DFT results

Within r²SCAN+rVV10, a (10$\bar{1}$0) slab of hexagonal Mn$_3$N (P6$_3$22) is found to have a work function φ of 3.5 eV. Within r²SCAN, Ga2Si2O7 (P21/c) is found to have an ε$_{elec}$ from r2SCAN of 3.04. Within r²SCAN, quasi-harmonic to first order, monoclinic La$_2$NiSnO$_6$ (P2$_1$/c) is found to have a mean linear thermal expansion coefficient at 300 K from r2SCAN of 7.8 ppm/K, a mean linear CTE (300–1000 K, r2SCAN) of 9.0 ppm/K, a thermodynamic Gruneisen parameter γ$_{th}$ at T = 300 K from the r2SCAN meta-GGA of 1.37 and an isochoric temperature derivative of pressure at 300 K from r2SCAN of 3.60 MPa/K. Within r²SCAN, a (103) slab of tetragonal GdNi$_2$B$_2$ (I4/mmm) is found to have a work function φ of 3.4 eV. Within r²SCAN, monoclinic Ta$_2$BeSi (P2$_1$/m) is found to have a theoretical density of 11.90 g/cm³, an E$_{compound}$ − E$_{competing}$ phases of -62 meV atom⁻¹, a cohesive energy of 6.70 eV per atom and a density of states at the Fermi level of 0.20 per eV per atom. cubic Lu$_2$HgTe$_4$ (Fd$\bar{3}$m) was studied in r²SCAN0, where its average volume per atom equals 34 Å³/atom. Within HSE06, orthorhombic Co$_2$Mn$_3$O$_8$ (Pmn2$_1$) is found to have a calculated energy band gap of 2.5 eV. BaFe2O4 (Cmc21) was studied in the RPA on the spins' coupling (on r²SCAN+U's orbitals), where its E$_{AFM}$ − E$_{FM}$ (RPA) equals -321 meV per magnetic atom. Within r²SCAN, a (010) slab of orthorhombic Co$_2$MnSi (Imm2) is found to have a γ$_{surf}$ of 1.9 J/m2. Within the RPA on formation and cohesion (on r²SCAN's orbitals), monoclinic Mg$_4$In$_2$Ga$_5$ (P2/m) (remark: from fcc In) is found to have an ACFDT-RPA formation energy of -0.07 eV per atom. A (0001) slab of rhombohedral Mg$_2$FePtO$_6$ (R3) was studied in r²SCAN (remark: may be polar), where its γ$_{surf}$ equals 1.0 J/m2. Within r²SCAN, a (311) slab of cubic Ni$_7$O$_8$ (Fm$\bar{3}$m) (remark: may be polar) is found to have a γ$_{surf}$ of 1.8 J/m2. CuZr2S4 (Fd-3m) was studied in r²SCAN+rVV10, where its magnetization M equals 0.0 Bohr magnetons per atom. rhombohedral Cr$_2$Rh$_2$C (R$\bar{3}$m) was studied in r²SCAN, where its magnetization M equals 0.0 Bohr magnetons per atom. Sc2FeRh5B2 (P4/mbm) was studied in r²SCAN, where its largest site-resolved magnetic moment equals 3.47 μB, its spontaneous magnetization equals 0.42 T, its absolute spin polarisation at the Fermi level equals 9 % and its energy gain of the FM state over the most stable alternative spin configuration equals 46 meV per magnetic atom. In experiments on it, the saturation moment per atom is 0.33 μB (ordered Ti3Co5B2 type, maximum measured value). monoclinic K$_2$CN$_2$ (potassium cyanamide) (C2/m) was studied in r²SCAN+rVV10, where its shear elastic modulus equals 15 GPa and its elastic modulus equals 39 GPa. ReN2 (P21/c) was studied in r²SCAN, where its theoretical density equals 13.26 g/cm³, its E$_{compound}$ − E$_{competing}$ phases equals 87 meV atom⁻¹, its cohesive energy equals 5.61 eV per atom and its density of states at the Fermi level equals 0.03 per eV per atom. Within r²SCAN, ZnSeO4 (F-43m) is found to have a magnetization M of 0.0 Bohr magnetons per atom. Sr2AuBi (Fm-3m) was studied in r²SCAN, where its magnetization M equals 0.0 Bohr magnetons per atom. Within HSE06, monoclinic AgInI$_4$ (P2/c) is found to have a calculated minimum direct energy gap of 1.43 eV and a calculated fundamental gap including spin–orbit effects of 1.04 eV. tetragonal Na$_2$HgGeSe$_4$ (I$\bar{4}$) was studied in r²SCAN, where its calculated energy band gap equals 1.7 eV. Within r²SCAN+U+rVV10, MgMn2I6 (P-31m) is found to have a K$_0$ of 19 GPa. A (110) slab of monoclinic ordered Ta$_{0.5}$Nb$_{0.5}$O$_2$ (C2/m) was studied in r²SCAN, where its γ$_{surf}$ equals 1.1 J/m2. Within r²SCAN, triclinic FeS$_2$Cl$_5$ (P1) is found to have a shear elastic modulus of 2 GPa and an elastic modulus of 5 GPa. Within r²SCAN+rVV10, NaCl-type scandium arsenide is found to have a ΔH$_f$ of -1.6 eV per atom. When it is measured, the formation enthalpy is -272.7 kJ/mol, or -1.413 eV/atom (NaCl type, 298 K). Within r²SCAN+U, triclinic CaFeO(AsO$_4$) (P$\bar{1}$) is found to have an average volume per atom of 12 Å³/atom. Within G0W0@r²SCAN, hexagonal K$_2$HfO$_3$ (P6$_3$/mcm) is found to have an offset of the lowest direct bandgap above the fundamental bandgap in one-shot GW before excitonic corrections of 0.00 eV. Within r²SCAN, orthorhombic CaFe$_6$Ga$_6$ (Immm) is found to have a ΔH$_f$ of -0.2 eV per atom. Within r²SCAN, the (130) surface of Mg3V2O8 (Cmce) is found to have an ionisation energy of 7.7 eV. HoCrO3 (Pnma) was studied in r²SCAN, where its average volume per atom equals 11 Å³/atom. Within r²SCAN, PtCrO4 (I41md) is found to have an average volume per atom of 10 Å³/atom. cubic CsSrH$_3$ (Pm$\bar{3}$m) was studied in r²SCAN, where its shear elastic modulus equals 16 GPa and its elastic modulus equals 37 GPa.